r2SCAN with independent particles and HSE06's gap gives MgSnP2 (#122) (gap: HSE06, wavelength: 589, thickness: 500) a polarization anisotropy of the absorption onset of 0.10 eV, an α(589 nm) of 0.00 per μm, a photovoltaic efficiency limit for an absorber thickness of 500 nm of 15.2 % and an independent-particle electronic dielectric constant of 7.95.

r2SCAN+rVV10 gives LiSn4Se8 (#216) a mean linear thermal expansion coefficient at 300 K within the full quasi-harmonic approximation (r2SCAN) of 13.7 ppm/K, a percentage of the positive CTE contribution offset by negative-Grüneisen modes at 300 K (r2SCAN) of 2 % and an Eα² at 300 K (Young's modulus E, mean linear CTE α from dispersion-corrected r2SCAN) of 7.9 J/(m³ K²).

HSE06, on the structure from r2SCAN predicts that K3V3O8 (#164) has an optical dielectric constant of 3.62.

PBE0 gives In2SiO5 (C2/c) a theoretical minimum direct band gap of 4.27 eV, a bandgap calculated with spin–orbit coupling (SOC) of 4.24 eV, a calculated density of 5.63 g/cm^3 and an E_hull (compound itself excluded from the hull) of 17 meV per atom.

DFT-r2SCAN predicts that the PdAsSe (100) surface (#198) has a WF of 5.0 eV.

r2SCAN, for the best-conducting or the mean polarisation gives MnPtAl (#194) (remark: above a zero of ε1 at 3.79 eV that is too damped to count) an energy of the first plasmon for the polarisation of highest conductivity or averaged over polarisations of 17.71 eV.

r2SCAN, for the best-conducting or the mean polarisation gives V3Fe (#223) (remark: above a zero of ε1 at 0.45 eV that is too damped to count) an energy of the first plasmon for the polarisation of highest conductivity or averaged over polarisations of 11.19 eV.

DFT-PBEsol predicts that Ca2YSe3 (#164) (wavelength: 633, thickness: 10) has a CIELAB red–green component of -3, a b* of -19, a chroma in the L*a*b* color space of 20, a solar-weighted absorptance of a planar surface of 65 %, a luminous transmittance in daylight (10 nm film) of 91 % and a width of the hyperbolic energy window of 0.48 eV.